{"compound": "amorphous InGaZnO4", "system": "Zn atom (bonded to 5 O; 3.45 Å from the defect) at interstitial H (charge -1; as a hydroxyl; nearest metals Ga at 2.4 Å, Ga at 2.5 Å, Zn at 2.8 Å, Ga at 2.9 Å and Ga at 3.1 Å)", "method": "LAK on r2SCAN geometries", "remark": "such values missed their lab check; a learned potential made the glass; metals trap two of the electrons, and in HSE06 such forms are almost never as stable as charge +1", "zinc-67 quadrupolar coupling C_Q [MHz]": 24.2}